Simulation summary

Ru(tmm) adsorbed on Al/Ru-terminated RuAl(110), tmm: trimethylenemethane by rev-vdW-DF2 -> r(C–H) within the adsorbate 1.16 Å
SiH3CH3 adsorbed on Si-terminated NbSi2(10-12) precovered with 13.7 Si per nm², 1.53 nm² cell by rev-vdW-DF2 (remark: the layer has a lower arrangement that the search missed) -> r(C–H) within the adsorbate 1.10 Å, r(C–Si) within the adsorbate 1.88 Å, longest silicon-hydrogen bond length in the adsorbate 1.50 Å